{"formula": "InGaPAs", "sg": "R3m", "case": "-0.5% biaxial strain in the (0001) plane", "xc": "DFT-PBE", "length of lattice vector a [Å]": 4.120, "unit cell dimension c [Å]": 20.33, "mass density [g/cm^3]": 4.841, "mean nearest-neighbor separation [Å]": 2.456, "minimum first-shell coordination distance d_min of Ga [Å]": 2.381, "largest Ga–ligand distance in the first coordination shell [Å]": 2.514}
{"formula": "Ag2VGeO5", "sg": "P4/nmm", "xc": "PBE+U", "length of lattice vector a [Å]": 6.703, "unit cell dimension c [Å]": 5.566}
{"formula": "WMoN2", "sg": "Pmm2", "case": "+1% biaxial strain in the (001) plane", "xc": "DFT-PBE", "length of lattice vector a [Å]": 2.898, "lattice parameter b [Å]": 2.906, "unit cell dimension c [Å]": 4.944, "mass density [g/cm^3]": 12.28, "mean nearest-neighbor separation [Å]": 2.185, "minimum first-shell coordination distance d_min of N [Å]": 2.160}
{"formula": "ZrCS", "sg": "C2/m", "case": "+1% biaxial strain in the (001) plane", "xc": "DFT-PBE", "length of lattice vector a [Å]": 8.104, "lattice parameter b [Å]": 3.616, "unit cell dimension c [Å]": 6.712, "mass density [g/cm^3]": 4.880, "mean nearest-neighbor separation [Å]": 1.923, "minimum first-shell coordination distance d_min of Zr [Å]": 2.306}
{"formula": "Mn3Ni3O8", "sg": "R-3m", "xc": "PBE+U", "length of lattice vector a [Å]": 6.002, "unit cell dimension c [Å]": 14.58}
{"formula": "rock-salt sodium iodide", "case": "at 3 GPa", "experimental value": "NaI (Fm-3m) at ambient pressure: density 3.67 g/cm³ (nominal density); NaI (rock salt, Fm-3m) at ambient pressure: a = 6.475 Å", "xc": "DFT (r2SCAN)", "length of lattice vector a [Å]": 6.178, "mass density [g/cm^3]": 4.222, "mean nearest-neighbor separation [Å]": 3.089, "minimum first-shell coordination distance d_min of Na [Å]": 3.089, "largest Na–ligand distance in the first coordination shell [Å]": 3.089, "volume change [%]": -11.96}
{"formula": "rosiaite-type calcium metaantimonate", "experimental value": "a = 5.22, c = 5.01 Å", "xc": "DFT-PBEsol", "length of lattice vector a [Å]": 5.270, "unit cell dimension c [Å]": 5.025, "mass density [g/cm^3]": 5.215, "mean nearest-neighbor separation [Å]": 2.048, "minimum first-shell coordination distance d_min of Ca [Å]": 2.395, "largest Ca–ligand distance in the first coordination shell [Å]": 2.395}
{"formula": "wurtzite CdTe", "sg": "P63mc", "case": "+1% uniaxial strain along [1-100]", "experimental value": "unstrained CdTe (wurtzite, P63mc): a = 4.57, c = 7.47 Å (298 K), density 5.9 g/cm³ (300 K)", "xc": "DFT-PBEsol", "length of lattice vector a [Å]": 4.598, "unit cell dimension c [Å]": 7.478, "mass density [g/cm^3]": 5.865, "mean nearest-neighbor separation [Å]": 2.803, "minimum first-shell coordination distance d_min of Cd [Å]": 2.803, "largest Cd–ligand distance in the first coordination shell [Å]": 2.808}
{"formula": "HfSnSSe3", "sg": "P3m1", "case": "-1% biaxial strain in the (0001) plane", "xc": "r2SCAN+D3(BJ)", "length of lattice vector a [Å]": 3.706, "unit cell dimension c [Å]": 12.34, "mass density [g/cm^3]": 6.402, "mean nearest-neighbor separation [Å]": 2.635, "minimum first-shell coordination distance d_min of Hf [Å]": 2.653, "largest Hf–ligand distance in the first coordination shell [Å]": 2.656}
{"formula": "ordered Ge0.25Si0.75O2", "sg": "Immm", "case": "+1.5% biaxial strain in the (001) plane", "xc": "DFT-PBEsol", "length of lattice vector a [Å]": 5.554, "lattice parameter b [Å]": 6.080, "unit cell dimension c [Å]": 6.011, "mass density [g/cm^3]": 4.661, "mean nearest-neighbor separation [Å]": 1.798, "minimum first-shell coordination distance d_min of Ge [Å]": 1.878}
{"formula": "Sc2Y2AlN5", "sg": "R3m", "case": "+2.25% biaxial strain in the (0001) plane", "xc": "DFT-PBEsol", "length of lattice vector a [Å]": 3.304, "unit cell dimension c [Å]": 38.86, "mass density [g/cm^3]": 4.945, "mean nearest-neighbor separation [Å]": 2.280, "minimum first-shell coordination distance d_min of N [Å]": 2.199, "largest N–ligand distance in the first coordination shell [Å]": 2.387}
{"formula": "In3GaAl2N6", "sg": "P3m1", "case": "+1.2% biaxial strain in the (11-20) plane", "xc": "DFT-PBEsol", "length of lattice vector a [Å]": 3.347, "unit cell dimension c [Å]": 16.59, "mass density [g/cm^3]": 5.759, "mean nearest-neighbor separation [Å]": 1.987, "minimum first-shell coordination distance d_min of Ga [Å]": 1.935, "largest Ga–ligand distance in the first coordination shell [Å]": 2.031}
{"formula": "In3Ga5Se6S2", "sg": "P3m1", "case": "+1% biaxial strain in the (0001) plane", "xc": "r2SCAN+D3(BJ)", "length of lattice vector a [Å]": 3.846, "unit cell dimension c [Å]": 32.41, "mass density [g/cm^3]": 4.924, "mean nearest-neighbor separation [Å]": 2.500, "minimum first-shell coordination distance d_min of In [Å]": 2.514, "largest In–ligand distance in the first coordination shell [Å]": 2.783}
{"formula": "CuSn4AuBi4", "sg": "C2", "case": "+0.8% biaxial strain in the (001) plane", "xc": "DFT-PBE", "length of lattice vector a [Å]": 6.736, "lattice parameter b [Å]": 12.76, "unit cell dimension c [Å]": 6.561, "mass density [g/cm^3]": 9.253, "mean nearest-neighbor separation [Å]": 2.894, "minimum first-shell coordination distance d_min of Sn [Å]": 2.789}
{"formula": "FeCoPdCu", "sg": "Pmmm", "case": "+3% biaxial strain in the (001) plane", "xc": "DFT-PBEsol", "length of lattice vector a [Å]": 3.587, "lattice parameter b [Å]": 3.748, "unit cell dimension c [Å]": 3.688, "mass density [g/cm^3]": 9.535, "mean nearest-neighbor separation [Å]": 2.572, "minimum first-shell coordination distance d_min of Pd [Å]": 2.572}
{"formula": "ScCu2AlO4", "sg": "C2/m", "case": "+0.5% biaxial strain in the (001) plane", "xc": "DFT-PBEsol", "length of lattice vector a [Å]": 11.47, "lattice parameter b [Å]": 3.041, "unit cell dimension c [Å]": 5.278, "mass density [g/cm^3]": 4.808, "mean nearest-neighbor separation [Å]": 1.878, "minimum first-shell coordination distance d_min of Al [Å]": 1.903}